trigonal GaAlNSb (P3m1); DFT (PBEsol); mean density of states in a window of roughly ±0.2 eV centred on E_F 0.262 states/eV per atom
cubic ScGe2TaO6 (Fm-3m); DFT (PBE) (remark: doubtful); hole effective mass (harmonic mean over directions) 1.622 m_0
PdRuOs4 (Cmme); WC (remark: doubtful: it includes the strain energy of another functional's geometry); ΔH_f 0.6 eV atom⁻¹
hexagonal BaMoS3 (P6_3/mmc); DFT (PBEsol); a-axis lattice constant 6.640 Å; cell parameter along the c axis 5.756 Å; theoretical density 4.979 g/cm3; ⟨d_NN⟩ 2.603 Å; shortest bond length from S to its first coordination sphere 2.424 Å; longest S–X distance (X = first-shell neighbor) 2.424 Å
BaSnO2 (Cmc21); rVV10; theoretical density 6.066 g/cm3; ⟨d_NN⟩ 2.256 Å; lattice parameter b 5.454 Å; cell parameter along the c axis 11.04 Å
Hf2ZrNbSe8 (P-3m1); DFT (PBE) (remark: doubtful: it includes the strain energy of another functional's geometry); ΔH_f -1.2 eV atom⁻¹
orthorhombic Ni2InSb (Immm), 2 GPa; PET-OMat-S (machine-learned potential) (remark: without LO-TO splitting); highest-frequency Γ mode without LO–TO splitting 150 cm⁻¹
Pb2InVO6 (Pmm2), +2% biaxial strain in the (001) plane; rev-vdW-DF2; longest O–X distance (X = first-shell neighbor) 2.370 Å; out-of-plane strain normal to (001) -3.448 %
orthorhombic Au4PbSnP4 (Amm2), biaxially strained by -2.25% in the (001) plane; DFT (PBE); elastic strain energy 11.83 meV per atom; mean in-plane stress σ_∥ (positive = tensile) -4.132 GPa
orthorhombic WV2ReS8 (Pmm2); r2SCAN+rVV10 (remark: doubtful: it includes the strain energy of another functional's geometry); ΔH_f -1.0 eV atom⁻¹
orthorhombic PtAgNiAl (Pmmm); DFT-LDA; mean density of states in a window of roughly ±0.2 eV centred on E_F 0.265 states/eV per atom; average electron speed at the Fermi level 3.993 10⁵ m/s
PtCuSn2 (P-3m1); PET-OMAD-S (machine-learned potential); V/N 19 Å3/atom
orthorhombic Hf2ZrTiO8 (C222); PET-OMAD-S (machine-learned potential); V/N 13 Å3/atom
rhombohedral Ti6Mn2BC4 (R-3m); DFT (PBE); V/N 12 Å3/atom
cubic Li2AgBi (F-43m), +0.5% uniaxial deformation along [001]; DFT-LDA; mean density of states in a window of roughly ±0.2 eV centred on E_F 0.075 states/eV per atom
orthorhombic Ge3Si5 (Amm2), +2% (100) biaxial strain, out-of-plane dimension fixed; DFT (PBE); elastic strain energy 10.15 meV per atom; mean in-plane stress σ_∥ (positive = tensile) 3.600 GPa
chalcopyrite MgSiN2, -2.25% uniaxial deformation along [110]; DFT (PBE); a-axis lattice constant 4.564 Å; cell parameter along the c axis 8.229 Å; theoretical density 3.116 g/cm3; ⟨d_NN⟩ 1.841 Å; shortest bond length from N to its first coordination sphere 1.759 Å; longest N–X distance (X = first-shell neighbor) 1.762 Å; vs measured: unstrained MgSiN2 (Pna21): density 3140 kg/m³, or 3.14 g/cm³ (ceramic, 300 K)
orthorhombic MgCdB2C2 (Pmm2); PET-OMat-S (machine-learned potential) (remark: doubtful: it relaxed to a cell whose proportions differ from the given one's by over 8%); V/N 12 Å3/atom
SnGePb6 (P-42m), -0.75% biaxial strain in the (001) plane; r2SCAN meta-GGA; out-of-plane strain normal to (001) 0.881 %
monoclinic CuZr (Cm), biaxially strained by -0.5% in the (001) plane; EAM (force field) (remark: doubtful: it relaxed to a cell whose proportions differ from the given one's by over 8%); elastic strain energy 0.734 meV per atom; mean in-plane stress σ_∥ (positive = tensile) -1.270 GPa
cubic NiFe (Pm-3m); DFT (PBE); mean density of states in a window of roughly ±0.2 eV centred on E_F 1.520 states/eV per atom; average electron speed at the Fermi level 2.525 10⁵ m/s; near-E_F spin polarization -79.98 %; largest single-site spin moment (m_max) 2.939 μ_B; vs measured: Fe0.5Ni0.5 (alloy, Fm-3m): ordered moment 2.54 μB (single crystal, for Fe, 300 K, disordered, neutron scattering)
rhombohedral Ni4GeSi3 (R3), biaxially strained by -3.6% in the (0001) plane; DFT (PBE); out-of-plane strain normal to (0001) 4.860 %
rhombohedral Hg4ZnS5 (R3m), biaxially strained by -2.4% in the (10-10) plane; MACE-MPA-0 (machine-learned potential); V/N 25 Å3/atom
tetragonal TiSi3O8 (P-4m2), under uniaxial strain of +2% in the [001] direction, other dimensions fixed; r2SCAN meta-GGA; calculated direct band gap 4.634 eV